[LAK] vacant O site in a stack of non-crystalline ZrO2 between TiN(001) contacts with 5.2×10¹⁴ more O atoms per cm², distance to the outermost electrode plane 4.1 Å, interface 1, in am-ZrO2, coordination 3 Zr, sheet density 8.6×10¹³ cm⁻² (remark: one site in one model; only metastable here; includes a wider rearrangement of the stack; not checked against measurements): formation energy at the Fermi energy of the electrode, using the O2 molecule as the chemical potential reference = 4.73 eV, electrode scavenging energy for this O, substituting an interior N that is pushed to or towards the interface, negative if favorable = 4.77 eV, ΔE_scav for O from this site into a N vacancy already present in the electrode (< 0 favourable) = 0.11 eV, energy to move O from this site to the nearer interface (negative if favorable) = 3.75 eV
[hybrid DFT (HSE06)] N vacancy in TiN(001)/m-HfO2(010)/TiN(001), 4.2 Å deep in the electrode from interface 1, site with 6 Ti nearest neighbours, areal density 9.4×10¹³ cm⁻² (remark: one site in one model; not checked against measurements): formation energy at the Fermi energy of the electrode, using the N2 molecule as the chemical potential reference = 2.42 eV
[DFT (r2SCAN)] interstitial O in a stack of monoclinic HfO2(010) sandwiched between Pt(111) electrodes, 2.9 Å deep in the electrode from interface 1, areal density 9.4×10¹³ cm⁻² (remark: one site in one model; not checked against measurements): formation energy at the Fermi energy of the electrode, using the O2 molecule as the chemical potential reference = 1.09 eV
[LAK] oxygen vacancy in W(110)/a-Al2O3/W(110) stack, distance to the outermost electrode plane 7.2 Å, interface 1, in am-Al2O3, coordination 3 Al, sheet density 8.8×10¹³ cm⁻² (remark: one site in one model; not checked against measurements): formation energy at the Fermi energy of the electrode, using the O2 molecule as the chemical potential reference = 6.76 eV, energy change on transferring O from this site to an interstitial site within the gate metal (negative if favorable) = 7.50 eV
[hybrid DFT (HSE06)] oxygen vacancy in Ru(0001)/a-HfO2/Ru(0001) stack, d = 2.3 Å from the electrode's outermost plane, interface 2, 3 Hf + 1 Ru coordination, 10.5×10¹³ cm^-2 (remark: one site in one model; the defect moves or rebonds away from this site; includes another atom's leaving its site; run without spin; not checked against measurements): formation energy at the Fermi energy of the electrode, using the O2 molecule as the chemical potential reference = 3.58 eV, energy change on transferring O from this site to an interstitial site within the gate metal (negative if favorable) = 4.66 eV, energy to move O from this site to the nearer interface (negative if favorable) = 0.54 eV
[DFT (r2SCAN)] interstitial O in an Mo(110)-electroded amorphous Al2O3 stack with an areal O excess of 6.2 nm⁻², 1.1 Å from the outermost atomic plane of the electrode at interface 2, 8.9×10¹³ cm⁻² (remark: one site in one model; not checked against measurements): formation energy at the Fermi energy of the electrode, using the O2 molecule as the chemical potential reference = -4.11 eV
[LAK] Cl substituting for O in an orthorhombic Hf0.5Zr0.5O2 stack between TiN(111) electrodes with 5.6 nm⁻² excess O, in o-Hf0.5Zr0.5O2, 7.3 Å from the electrode surface plane at interface 1, 2 Hf + 1 Zr site coordination, areal density 6.3×10¹³ cm⁻² (remark: one site in one model; not checked against measurements): defect formation energy for electrons exchanged with the electrode Fermi level, with respect to Cl2 and O2 molecules = 5.92 eV
[DFT (PBEsol)] H on O's site in a stack of monoclinic HfO2(001) between Ti3AlC(001) electrodes, 1.6 Å from the electrode's outer plane at interface 1, at a site bonded to 2 Hf + 1 Ti, 7.5×10¹³ per cm² (remark: one site in one model; not checked against measurements): defect formation energy for electrons exchanged with the electrode Fermi level, with respect to H2 and O2 molecules = 4.43 eV